Computed values

Calculations on AlBr3·6H2O (space group #167) with r²SCAN+rVV10 yield a magnitude of e²qQ/h at the O site of 9.25 MHz, a maximum oxygen nuclear quadrupole resonance (NQR) frequency of 2.65 MHz, a zz component of the Br electric-field-gradient tensor in its principal axis system of -9.73 ×10²¹ V/m², a bromine electric field gradient (EFG) asymmetry parameter of 0.50, a magnitude of e²qQ/h at the Br site of 72.6 MHz and a maximum bromine nuclear quadrupole resonance (NQR) frequency of 37.8 MHz.
With r²SCAN+U, we obtain for SrCaMnNbO6 (space group #119) a calculated band gap of 0.8 eV.
Calculations on the zirconium tin antimonide ZrSnSb (space group #70) with r²SCAN yield a plasma frequency of 3.08 eV, an rms band velocity at the Fermi level of 4.37 ×10⁵ m/s, a resistivity–mean free path product (ρλ) of 24.8 ×10⁻¹⁶ Ω m², a lowest Drude plasma frequency of 2.53 eV, a ħω_p (max) of 3.40 eV and a product of resistivity and electron mean free path along the most favourable axis of 20.3 ×10⁻¹⁶ Ω m².
With r²SCAN, we obtain for DyAlGe (space group Cmcm) a real part of the dielectric function at 633 nm of 4.5 and an ε″(633 nm) of 24.
Calculations on the scandium hafnium telluride ScHfTe4 (space group #10) with r²SCAN+rVV10 yield an imaginary part of the interband dielectric function at 0.5 eV of 21, an imaginary part of the interband dielectric function at 0.75 eV of 11, an imaginary part of the interband dielectric function at 1 eV of 5.2, an imaginary part of the interband dielectric function at 1.25 eV of 4.2, an imaginary part of the interband dielectric function at 1.5 eV of 7.7 and an imaginary part of the interband dielectric function at 2 eV of 14.
Calculations on the Ti-Mn-Ir compound Ti5MnIr6 (space group #71) with r²SCAN yield a volume per atom of 15 Å³ per atom.
With r²SCAN, we obtain for strontium digermanide (space group #164) an imaginary part of the interband dielectric function at 0.5 eV of 6.2, an imaginary part of the interband dielectric function at 0.75 eV of 8.4, an imaginary part of the interband dielectric function at 1 eV of 8.8, an imaginary part of the interband dielectric function at 1.25 eV of 8.1, an imaginary part of the interband dielectric function at 1.5 eV of 8.2 and an imaginary part of the interband dielectric function at 2 eV of 18.
With r²SCAN, we obtain for La2PdSn (space group Amm2) a total DOS at the Fermi energy calculated with SOC of 0.41 per eV per atom.
Calculations on Tl2Pb2OsO6 (space group C2/m) with r²SCAN yield a total DOS at the Fermi energy calculated with SOC of 0.16 per eV per atom.
With r²SCAN+rVV10 shifted to the HSE06 gap, we obtain for zircosulfate (Zr(SO4)2·4H2O) a photon energy at which the direct absorption coefficient reaches 1 μm⁻¹ of 5.97 eV, a calculated E_onset − Eg of 0.12 eV, a photon energy at which the direct absorption coefficient reaches 10 μm⁻¹ of 6.44 eV, a direct-transition absorption coefficient α(589 nm) of 0.00 per μm and a limiting efficiency of a 0.5-micrometre-thick solar cell based on the direct absorption spectrum of 0.0 %.
With r²SCAN+rVV10, we obtain for C13H13FO4S (space group P-1) a carbon 2p occupation number per atom of 2.7, an occupied C 2p band centre relative to the VBM of -5.23 eV, a hydrogen 1s occupation number per atom of 0.7, an occupied H 1s band centre relative to the VBM of -5.64 eV, an oxygen 2p occupation number per atom of 4.5 and an occupied O 2p band centre relative to the VBM of -4.26 eV.
With r²SCAN, we obtain for the Mg-Pd-Cu compound Mg6Pd10Cu (space group #162) a ⟨V_Bader⟩(Mg) of 5.3 Å^3, a ⟨V_Bader⟩(Pd) of 21.7 Å^3 and a ⟨V_Bader⟩(Cu) of 14.4 Å^3.